DFT results

- Y<sub>5</sub>ScRu<sub>6</sub> [Immm, No. 71]: r2SCAN meta-GGA intensity reflection coefficient at 450 nm 35 %, intensity reflection coefficient at 550 nm 43 %, intensity reflection coefficient at 633 nm 43 %, intensity reflection coefficient at 650 nm 43 %
- CaMgNiGe2 [I-4m2]: r2SCAN meta-GGA intensity reflection coefficient at 450 nm 51 %, intensity reflection coefficient at 550 nm 47 %, intensity reflection coefficient at 633 nm 42 %, intensity reflection coefficient at 650 nm 42 %
- Sc<sub>4</sub>Hf<sub>3</sub>NbN<sub>8</sub> [R-3m, No. 166]: r2SCAN meta-GGA intensity reflection coefficient at 450 nm 10 %, intensity reflection coefficient at 550 nm 67 %, intensity reflection coefficient at 633 nm 82 %, intensity reflection coefficient at 650 nm 83 %
- La2Pd5Ge [I4mm]: r2SCAN meta-GGA intensity reflection coefficient at 450 nm 43 %, intensity reflection coefficient at 550 nm 51 %, intensity reflection coefficient at 633 nm 51 %, intensity reflection coefficient at 650 nm 52 %
- Pd<sub>5</sub>Pt<sub>6</sub>Zn [Immm, No. 71]: r2SCAN meta-GGA intensity reflection coefficient at 450 nm 67 %, intensity reflection coefficient at 550 nm 72 %, intensity reflection coefficient at 633 nm 75 %, intensity reflection coefficient at 650 nm 76 %
- CaLa<sub>4</sub>Bi<sub>5</sub> [Immm, No. 71]: r2SCAN+rVV10 intensity reflection coefficient at 450 nm 37 %, intensity reflection coefficient at 550 nm 31 %, intensity reflection coefficient at 633 nm 32 %, intensity reflection coefficient at 650 nm 33 %
- Ti<sub>4</sub>Nb<sub>3</sub>Sn [P4/mmm, No. 123]: r2SCAN meta-GGA intensity reflection coefficient at 450 nm 49 %, intensity reflection coefficient at 550 nm 54 %, intensity reflection coefficient at 633 nm 58 %, intensity reflection coefficient at 650 nm 59 %
- TlAg6O8(NO3) [Fmm2]: r2SCAN meta-GGA intensity reflection coefficient at 450 nm 28 %, intensity reflection coefficient at 550 nm 39 %, intensity reflection coefficient at 633 nm 28 %, intensity reflection coefficient at 650 nm 27 %
- Mg6Ag5Zn [P2/m]: r2SCAN meta-GGA intensity reflection coefficient at 450 nm 84 %, intensity reflection coefficient at 550 nm 83 %, intensity reflection coefficient at 633 nm 77 %, intensity reflection coefficient at 650 nm 76 %
- SrRuGe<sub>3</sub> [I4mm, No. 107]: r2SCAN meta-GGA intensity reflection coefficient at 450 nm 42 %, intensity reflection coefficient at 550 nm 57 %, intensity reflection coefficient at 633 nm 62 %, intensity reflection coefficient at 650 nm 63 %
- Y<sub>2</sub>Pd<sub>5</sub>Au [I4/mmm, No. 139]: r2SCAN meta-GGA intensity reflection coefficient at 450 nm 58 %, intensity reflection coefficient at 550 nm 54 %, intensity reflection coefficient at 633 nm 54 %, intensity reflection coefficient at 650 nm 54 %
- Sr<sub>3</sub>Zn<sub>2</sub>Si<sub>3</sub> [Cmcm, No. 63]: r2SCAN meta-GGA intensity reflection coefficient at 450 nm 44 %, intensity reflection coefficient at 550 nm 44 %, intensity reflection coefficient at 633 nm 42 %, intensity reflection coefficient at 650 nm 42 %
- Sc<sub>4</sub>AsPSe<sub>2</sub> [P2/m, No. 10]: r2SCAN meta-GGA intensity reflection coefficient at 450 nm 33 %, intensity reflection coefficient at 550 nm 28 %, intensity reflection coefficient at 633 nm 26 %, intensity reflection coefficient at 650 nm 25 %
- BaNiS<sub>2</sub> [P4/nmm, No. 129]: r2SCAN meta-GGA intensity reflection coefficient at 450 nm 20 %, intensity reflection coefficient at 550 nm 16 %, intensity reflection coefficient at 633 nm 20 %, intensity reflection coefficient at 650 nm 22 %
- ScMgNi [I4mm, No. 107]: r2SCAN meta-GGA intensity reflection coefficient at 450 nm 51 %, intensity reflection coefficient at 550 nm 41 %, intensity reflection coefficient at 633 nm 50 %, intensity reflection coefficient at 650 nm 51 %
- W<sub>3</sub>Al<sub>4</sub>Ge<sub>2</sub> [C2, No. 5]: r2SCAN meta-GGA intensity reflection coefficient at 450 nm 42 %, intensity reflection coefficient at 550 nm 44 %, intensity reflection coefficient at 633 nm 46 %, intensity reflection coefficient at 650 nm 45 %